DFT results

| formula | symmetry | case | theory | remark | result |
|---|---|---|---|---|---|
| ZnInGaO4 (indium gallium zinc oxide) | R3m, No. 160 | Hf_In defect | DD-RSH-CAM | a further charge may be stable; this method missed its lab check | highest stable charge 1 e; lowest stable charge 0.00 e |
| alpha-quartz silica | - | H_i–Zr_Si, charge +1, atom: Si with 4 O at 1.58 to 1.70 Å, 2.3 Å from the defect | PBEsol ΔSCF on r2SCAN geometries | such values missed their lab check; the frozen core may make Si's shifts 10 to 20% too large | core-level Si 2p binding-energy shift (relative to the perfect crystal) 1.35 eV |
| bare Rh(111) | - | N atom (bonded to 2 N, and to Rh of the surface) of intact adsorbed benzotriazole, coverage 1.01 per nm² | r2SCAN+rVV10 | - | shortest bond length N-N 1.38 Å; longest bond length N-N 1.50 Å; bond length N-Rh (to the surface) 2.05 Å; height above the adsorbate-free surface's top heavy atom 2.0 Å |
| H-decorated O vacancy near the interface of amorphous SiO2 on amorphous InGaZnO4 (interface model 2) | - | 0.5 Å into the amorphous InGaZnO4 from interface 2 | r2SCAN | one site in one model; not checked against measurements | binding energy (positive if bound) relative to a free H atom (charge +1 before and after) 4.30 eV |
| α-alumina | - | Ce_Al defect, charge +1, no free-carrier scattering, 1e20 defects/cm³, averaged over directions | HSE06 (partly with r2SCAN force constants) + T-matrix and Boltzmann transport | the same calculation in r2SCAN missed its lab check on dopants that give free carriers; the defect's scattering is probably a little low; may not be converged in the phonon mesh | lattice thermal conductivity at 300 K (free paths limited by boundaries to 20 nm) 10.2 W/(m K); lattice thermal conductivity at 300 K (free paths limited by boundaries to 100 nm) 15.0 W/(m K); lattice thermal conductivity at 300 K (free paths limited by boundaries to 1000 nm) 20.4 W/(m K) |
| gaseous AlH(OMe)2 | - | name: hydridodimethoxoaluminium | binary-encounter-Bethe (BEB) theory on Hartree-Fock orbitals with an ωB97M-V threshold | not checked against measurements | electron-impact ionization rate coefficient (Maxwellian electrons, kT = 2 eV) 1.6e-16 m³/s; electron-impact ionization rate coefficient (Maxwellian electrons, kT = 3 eV) 1.6e-15 m³/s; electron-impact ionization rate coefficient (Maxwellian electrons, kT = 5 eV) 1.2e-14 m³/s; electron-impact ionization rate coefficient (Maxwellian electrons, kT = 10 eV) 7e-14 m³/s |
| N_O defect in a-Ga-Zn-O (Ga/Zn = 1/5) | - | at an O site originally bonded to Zn at 1.90 Å, Zn at 1.95 Å, Zn at 1.99 Å, Zn at 2.06 Å | r2SCAN | a learned potential made the glass; not checked against measurements, and a related check on crystals missed; one site in one model | transition level above valence band (+1/-1) 0.32 eV |
| an O vacancy in a stack of amorphous SiO2 between Ru(0001) electrodes with 1.1 more O per nm² | - | 1.8 Å from the electrode's outer plane at interface 2, at a site bonded to 2 Ru + 1 Si, 10.5×10¹³ per cm² | PBEsol | one site in one model | number of Bader electrons that the electrode gains from the defect 0.52 |